{"compound": "monoclinic ZrO₂", "system": "pair made of a carbon dopant on an oxygen site and an aluminum dopant on a zirconium site (C_O–Al_Zr), charge state +1, 3-fold coordinated O site, C1 symmetry", "method": "HSE06 at r2SCAN's lattice", "⟨d(C–O)⟩ over 2 O neighbors of the defect C [Å]": 1.448, "⟨d(Al–O)⟩ over 2 O neighbors of the defect Al [Å]": 1.871}